Calculations on YFe₃AlSi (P6₃/mmc) with MACE-MPA-0 (machine-learned potential) yield a bulk modulus K of 123 GPa.
With PBE, we obtain for ZrGeO4 (I41/a) a bulk modulus K of 202 GPa. Experimentally, it has a bulk modulus of 238 GPa.
With PBEsol, we obtain for ordered AlP₀.₇₅As₀.₂₅ (I4̄2m) a bulk modulus K of 83 GPa.
Calculations on ordered Hf₀.₅Zr₀.₅NbN₂ (Pmmm) with MACE-MPA-0 (machine-learned potential) yield a bulk modulus K of 272 GPa.